Calculated properties

## thermal ALD of Ti5Si3 on Si/Ti-terminated Ti5Si3(0001) from Ti(N(CH3)2)2Cl2, then Si2H6, doses: 10 Pa for 2 s then 100 Pa for 10 s, with 5 s purges
a mean-field microkinetic model on RPBE//rev-vdW-DF2 (worse than guessing on published processes) results
remark: this model missed its lab check; growth from the precursor alone may be false; the model has no sink for the precursor's carbon, so any that stays limits growth; no growth of Ti5Si3; that may be false, as this functional puts deposition too far uphill; the precursor alone deposits more if its residues can form a compound
net growth per cycle (GPC) of Si at 400 °C: 0.038 atoms/nm²
net growth per cycle (GPC) of Ti at 400 °C: 0.019 atoms/nm²

## ZrF$_4$-then-SiH$_4$ thermal ALD process for ZrSi$_2$ on Si-terminated ZrSi$_2$(021) (axes c < a < b), doses: 10 Pa for 2 s then 100 Pa for 10 s, with 5 s purges
a mean-field microkinetic model on optB88-vdW//rev-vdW-DF2 (worse than guessing on published processes) results
remark: this model missed its lab check; some by-products' volatility is assumed; no growth of ZrSi2; that may be false, as this functional puts deposition too far uphill
net growth per cycle (GPC) of Si at 100 °C: 0.00 atoms/nm²
net growth per cycle (GPC) of Zr at 100 °C: 0.00 atoms/nm²
net growth per cycle (GPC) of Si at 200 °C: 0.00 atoms/nm²
net growth per cycle (GPC) of Zr at 200 °C: 0.00 atoms/nm²
net growth per cycle (GPC) of Si at 300 °C: 0.17 atoms/nm²
net growth per cycle (GPC) of Zr at 300 °C: 0.085 atoms/nm²

## thermal TiBr$_4$–SiHCl$_3$–H$_2$ ABC ALD cycle for TiSi$_2$ on the Si/Ti-terminated (131) face of C54-TiSi$_2$ (a < b < c), doses: 10 Pa for 2 s then 100 Pa for 10 s then 100 Pa for 10 s, with 5 s purges
a mean-field microkinetic model on rev-vdW-DF2 (worse than guessing on published processes) results
remark: this model missed its lab check; some by-products' volatility is assumed; etching; that may be false, as this functional puts deposition too far uphill
net growth per cycle (GPC) of Si at 400 °C: -2.5 atoms/nm²
net growth per cycle (GPC) of Ti at 400 °C: -1.3 atoms/nm²

## thermal ALD of TiSi on Si-terminated TiSi(210) (axes b < c < a) from Ti(CH3)2Cp2, then SiH4, doses: 10 Pa for 2 s then 100 Pa for 10 s, with 5 s purges
a mean-field microkinetic model on r2SCAN+rVV10//rev-vdW-DF2 (worse than guessing on published processes) results
remark: this model missed its lab check; growth from the precursor alone may be false; the model has no sink for the precursor's carbon, so any that stays limits growth; no growth of TiSi, with solid SiC favoured; that may be false, as this functional puts deposition too far uphill
net growth per cycle (GPC) of Si at 100 °C: 0.00 atoms/nm²
net growth per cycle (GPC) of Ti at 100 °C: 0.00 atoms/nm²
net growth per cycle (GPC) of Si at 200 °C: 0.00 atoms/nm²
net growth per cycle (GPC) of Ti at 200 °C: 0.00 atoms/nm²
net growth per cycle (GPC) of Si at 300 °C: 0.00 atoms/nm²
net growth per cycle (GPC) of Ti at 300 °C: 0.00 atoms/nm²

## thermal ALD of CoSi on Co/Si-terminated CoSi(100) using the pulse sequence Co(acac)2/SiHCl$_3$/H$_2$, doses: 10 Pa for 2 s then 100 Pa for 10 s then 100 Pa for 10 s, with 5 s purges, acac: acetylacetonate
a mean-field microkinetic model on r2SCAN+rVV10//rev-vdW-DF2 (worse than guessing on published processes) results
remark: this model missed its lab check; growth from the precursor alone may be false; the model has no sink for the precursor's carbon, so any that stays limits growth; some by-products' volatility is assumed; the precursor may be bound too weakly, as this method favours another spin; the slab's lower magnetic state isn't used; no growth of CoSi, with solid SiO2 favoured; that may be false, as this functional puts deposition too far uphill
net growth per cycle (GPC) of Si at 100 °C: 0.014 atoms/nm²

## thermal ALD of Mo$_3$Si on Si-terminated Mo$_3$Si(110) using MoO$_2$Cl$_2$, SiCl$_4$ and H$_2$ in sequence, doses: 10 Pa for 2 s then 100 Pa for 10 s then 100 Pa for 10 s, with 5 s purges
a mean-field microkinetic model on r2SCAN+rVV10//rev-vdW-DF2 (worse than guessing on published processes) results
remark: this model missed its lab check; saturation is unsure, as dense layers rebuild the surface; no growth of Mo3Si, with solid SiO2 favoured; that may be false, as this functional puts deposition too far uphill
net growth per cycle (GPC) of Si at 200 °C: 0.00 atoms/nm²